Simulation summary

r2SCAN+rVV10 predicts that BaPtIn (Pnma) has a surface energy of the most stable facet and termination of 0.63 J m-2.
r2SCAN meta-GGA gives MoTi3SiB7 (Cmcm, #63) (element: Si) a surface energy of the most stable facet and termination of 1.73 J m-2, an electron work function for the energetically most favorable surface orientation and termination of 4.70 eV and a Si fraction of the lowest-energy surface in top view of 41 %.